Calculated properties

Sn4STe3 (space group Pm)
functional: SevenNet-l3i5 (machine-learned potential)
formation energy from the elements: -0.31 eV atom⁻¹

In₂Sb₂STe₅, 2D sheet
functional: DFT (PBE)
formation energy from the elements: -0.20 eV atom⁻¹

MgAl (space group Fd3̄m)
functional: rSCAN
remark: doubtful: it includes the strain energy of another functional's geometry
formation energy from the elements: 0.05 eV atom⁻¹

Co3PdCu2 (space group P3m1)
functional: MACE-MPA-0 (machine-learned potential)
formation energy from the elements: 0.11 eV atom⁻¹

Sc₂Fe₁₇C₃ (space group R3̄m)
functional: DFT (PBEsol)
formation energy from the elements: -0.09 eV atom⁻¹

Zr4SSe7 (space group C2)
functional: r2SCAN meta-GGA
formation energy from the elements: -1.27 eV atom⁻¹

CuInO₂ (space group P4mm)
functional: DFT (PBEsol)
formation energy from the elements: -0.74 eV atom⁻¹

MnCoTe₂ (space group P3̄m1)
functional: RPBE
formation energy from the elements: -0.02 eV atom⁻¹

Y2Sc3InN6 (space group Cm)
functional: SevenNet-0 (machine-learned potential)
formation energy from the elements: -1.50 eV atom⁻¹

KNa₂SbBr₆ (space group P4/m)
functional: r²SCAN+rVV10
remark: doubtful: it includes the strain energy of another functional's geometry
formation energy from the elements: -1.37 eV atom⁻¹

V₆CN₂ (space group P312)
functional: r2SCAN meta-GGA
remark: doubtful: it includes the strain energy of another functional's geometry
formation energy from the elements: -0.95 eV atom⁻¹

SiPN₃ (space group Amm2)
functional: r2SCAN meta-GGA
formation energy from the elements: -0.75 eV atom⁻¹